Computed values

Q: What does r2SCAN+rVV10 give for Ag_6 on clean TiC(100) (lowest in energy among the heaped or upright isomers)?
A: The minimum Ag–Ag distance within the cluster is 2.71 Å, the min. distance to a surface carbon atom is 2.19 Å, the cluster charge by Bader (QTAIM) partitioning is 0.18 e, the net Hirshfeld spin moment of the cluster is 0.0 μB and the cluster/support interaction energy with the isolated cluster kept at its adsorbed geometry (positive for attraction) is 6.44 eV.

Q: What does r2SCAN+rVV10 give for Ag_2 cluster on monolayer MoS₂ (lowest in energy among the heaped or upright isomers)?
A: The minimum Ag–Ag distance within the cluster is 2.54 Å, the min. distance to a surface sulfur atom is 2.51 Å, the cluster charge by Bader (QTAIM) partitioning is 0.13 e, the net Hirshfeld spin moment of the cluster is 0.0 μB and the cluster/support interaction energy with the isolated cluster kept at its adsorbed geometry (positive for attraction) is 0.84 eV.